DFT results

According to r²SCAN+rVV10, the (010) surface of Cs2PdAu2 in Cmce (slab: large) has a ΔE_ads(OH) with the XC functional of this run of -0.97 eV.